DFT results

the bond-breaking step that turns adsorbed CH₃CHCH₂ into adsorbed CH₃CHCH plus hydrogen adatom on Al/Ru-terminated RuAl(110) was studied in RPBE//rev-vdW-DF2, where its E_a from the adsorbed reactant equals 0.27 eV and its E_TS relative to the gas-phase reactant equals -0.19 eV.

the reaction Ta(NH2)(Cp)* → Ta(NH2)* + (Cp)* on N-terminated ε-TaN(10-11) was studied in RPBE//rev-vdW-DF2 (remark: the saddle has no imaginary mode on a rigid slab; the surface itself rearranges), where its E_a from the adsorbed reactant equals 2.25 eV.

the dissociation of adsorbed HCHO into adsorbed HCO and H on C₆H₆-precovered Mo(110) (1.7 C₆H₆ per nm²) (supercell area of 1.75 nm²) was studied in RPBE//rev-vdW-DF2, where its E_a from the adsorbed reactant equals 0.39 eV and its reverse activation energy relative to the separately adsorbed products equals 0.81 eV.

Within rev-vdW-DF2, Rh(CH₂CHCH₂)₃* → Rh(CH₂CHCH₂)₂* + CH₂CHCH₂* on NH-precovered Rh(111) (3.8 NH/nm²) (supercell area of 1.57 nm²) (remark: this method missed its lab check on clean surfaces' barriers; only an estimate, as no saddle converged) is found to have an E_a from the adsorbed reactant of 0.54 eV.

the reaction N2* → 2 N* on Mo/Si-terminated tetragonal MoSi2(110) was studied in r2SCAN+rVV10//rev-vdW-DF2 (remark: the same calculation in rev-vdW-DF2 missed its lab check), where its E_a from the adsorbed reactant equals 1.19 eV and its E_TS relative to the gas-phase reactant equals 0.17 eV.

CH₂C(O)CHCHCHC(a) → CH₂C(O)CCHCHC(a) + H(a) on the Pt(111) facet was studied in RPBE//rev-vdW-DF2, where its E_a from the adsorbed reactant equals 0.38 eV.

Within rev-vdW-DF2, the reaction AlH(Me-amd)* → Al(Me-amd)* + H* on Al-terminated NiAl(100) (Me-amd: N,N'-dimethylacetamidinate) (remark: this method missed its lab check) is found to have an E_a from the adsorbed reactant of 0.76 eV.

Within rev-vdW-DF2, CH₃NCH(a) → CH₃NC(a) + H(a) on the Ni(111) facet (remark: this method missed its lab check) is found to have an E_a from the adsorbed reactant of 0.76 eV.

PH₃* → PH₂* + H* on the Si-terminated Mo₅Si₃(110) surface was studied in RPBE//rev-vdW-DF2, where its E_a from the adsorbed reactant equals 0.03 eV and its E_TS relative to the gas-phase reactant equals -0.76 eV.

Within optB88-vdW//rev-vdW-DF2, the NbSi₂(101̄2) surface reaction Si₂Cl₆* → SiCl₂SiCl₃* + Cl* (Si-terminated slab, 13.7 at./nm² of preadsorbed Si) (supercell area of 1.53 nm²) (remark: the same calculation in rev-vdW-DF2 missed its lab check on clean surfaces' barriers; the layer has a lower arrangement that the search missed) is found to have an E_a from the adsorbed reactant of 0.23 eV and an E_TS relative to the gas-phase reactant of -0.56 eV.

the reaction CH3CH2OH* → CH2CH2OH* + H* on Ir(111) precovered with 7.8 Cl per nm² (1.03 nm² cell) was studied in RPBE//rev-vdW-DF2 (remark: the layer rearranges into a higher form than its reference, and a lower one may exist; the barrier may be too high, as the path starts above the reactants' lowest state; the search may have missed a lower arrangement of the layer; the reactant is unbound in this method, so this means little), where its E_a from the adsorbed reactant equals 1.88 eV.

Within RPBE//rev-vdW-DF2, the reaction HI* → H* + I* on Si-terminated ZrSi2(021) (axes c < a < b) (remark: the saddle is mainly another motion than the bond's breaking) is found to have an E_a from the adsorbed reactant of 0.21 eV and an E_TS relative to the gas-phase reactant of 0.23 eV.

Within r2SCAN+rVV10//rev-vdW-DF2, N(CH₃)₂* → CH₃N* + CH₃* on D0₂₃ ZrAl₃(110) (Al-terminated) (remark: the same calculation in rev-vdW-DF2 missed its lab check) is found to have an E_a from the adsorbed reactant of 2.31 eV.

Within rev-vdW-DF2, CH₃CH(CH₃)NH₂* → CH₃CH(CH₃)NH* + H* on the Al-terminated Ni₂Al₃(101̄1) surface (remark: this method missed its lab check) is found to have an E_a from the adsorbed reactant of 0.81 eV and an E_TS relative to the gas-phase reactant of -0.55 eV.

CH₃CHCH₂N(CH₃)CH₃* dissociating to CH₃N(CH₃)CH₂CHCH₂* + H* on Al/Cu-terminated θ-CuAl₂(101) was studied in RPBE//rev-vdW-DF2, where its E_a from the adsorbed reactant equals 1.43 eV.

Within RPBE//rev-vdW-DF2, the reaction Pt(CH3)3(Cp)* → Pt(CH2)(CH3)2(Cp)* + H* on Si-terminated PtSi(011) (axes b < a < c) precovered with 3.8 N(CH3)2 per nm² (supercell area of 1.58 nm²) (remark: the reactant is unbound in this method, so this means little) is found to have an E_a from the adsorbed reactant of 2.14 eV.